{"formula": "tetragonal Ba2Ca2PBiO", "sg": "I4mm", "case": "point defect Sr_{Ba} (6-fold site), 1 of 10 replaced", "xc": "r2SCAN meta-GGA", "lattice constant a [Å]": 4.778, "lattice constant c [Å]": 17.50, "mean distance from the doped site to its 6 nearest neighbours [Å]": 3.330, "change in volume per atom [%]": -0.629}
{"formula": "orthorhombic Ti2Ta2Pt4Al5Cu3", "sg": "Fmm2", "xc": "EAM (force field)", "remark": "doubtful: it relaxed to a cell whose proportions differ from the given one's by over 8%", "volume [Å³ per atom]": 15.2}
{"formula": "tetragonal SrRh2Sn2", "sg": "P4/nmm", "xc": "DFT (PBEsol)", "remark": "without LO-TO splitting", "top optical phonon [cm⁻¹]": 213}
{"formula": "Na2Lu2S3O", "sg": "C2", "xc": "HSE06 hybrid DFT", "remark": "doubtful: the cell's symmetry or starting geometry may have kept it from a lower structure", "volume [Å³ per atom]": 19.5}
{"formula": "Fr2TaOCl5", "sg": "I4mm", "case": "(100) surface, 3.5 Å film", "xc": "r2SCAN meta-GGA", "surface energy [J/m²]": 0.13}
{"formula": "monoclinic VMo2", "sg": "P21/m", "xc": "r2SCAN+SOC", "remark": "doubtful: it includes the strain energy of another functional's geometry", "energy of formation [eV per atom]": -0.09}
{"formula": "rhombohedral Fr5AgSb2", "sg": "R-3m", "case": "point defect Sn_{Sb}, 1 of 8 replaced", "xc": "HSE06 hybrid DFT", "remark": "doubtful", "calculated widest gap near the Fermi level [eV]": 0.376, "calculated gap between filled and empty levels [eV]": 0.376}
{"formula": "monoclinic Sc3SiTe2(0 1 0)", "sg": "C2/m", "case": "18.0 Å thick", "xc": "r2SCAN+SOC", "work function [eV]": 3.72}